Simulation summary

Formula	Space group	Theory	Result
MgFeV(P2O7)2	P1	r2SCAN+U	band-gap shift per unit pressure -23.5 meV/GPa; calculated slope of Eg versus the natural logarithm of volume 1.41 eV; calculated dE_g^dir/d ln V 0.89 eV; d ln μ/d ln V of the magnetic moment μ 0.05; modulus of hydrostatic compression 60.1 GPa
Ba3TiTa4O15	P4/mbm	DFT (r2SCAN)	energy offset between the first and second valence bands 0.00 eV
Er2Co7B3	P6/mmm	DFT (r2SCAN)	5d orbital population per Er atom (occupied states) 2.3; mean energy of the filled erbium 5d states measured from the Fermi level -2.96 eV; 3d orbital population per Co atom (occupied states) 7.8; mean energy of the filled cobalt 3d states measured from the Fermi level -2.45 eV; 2p orbital population per B atom (occupied states) 2.7; mean energy of the filled boron 2p states measured from the Fermi level -4.13 eV
Mg3CuGe2	Pnma	DFT (r2SCAN)	ΔEf -0.2 eV/atom
TiZn7	R-3m	DFT (r2SCAN)	bare conduction-electron plasma energy Ep 4.15 eV; minimum principal-axis bare plasma energy ħω_p,min 3.41 eV; lowest plasmon energy 13.57 eV; opaque-surface solar absorptance α_sol 39 %; T_vis of a 10 nm film 13 %; hyperbolic window width 0.00 eV
Ag7Ga	Fm-3m	DFT (r2SCAN)	bare conduction-electron plasma energy Ep 7.13 eV; localised surface plasmon Q factor (−ε1/ε2) for 633 nm light 2.4; opaque-surface solar absorptance α_sol 15 %; T_vis of a 10 nm film 37 %; average interband ε₂ between 800 and 2500 nm 38
Na2Sr3NpO6	C2/m	r2SCAN+U	EFG tensor eigenvalue Vzz for Na 0.56 ×10²¹ V/m²; (Vxx − Vyy)/Vzz at the Na site 0.27; magnitude of the Na quadrupole coupling constant 1.41 MHz; highest NQR transition frequency for Na 0.711 MHz
CaPd4Zn2Al	R-3m	DFT (r2SCAN)	bare conduction-electron plasma energy Ep 5.95 eV; minimum principal-axis bare plasma energy ħω_p,min 4.83 eV; lowest plasmon energy 11.04 eV; localised surface plasmon Q factor (−ε1/ε2) for 633 nm light 0.71; opaque-surface solar absorptance α_sol 31 %; T_vis of a 10 nm film 39 %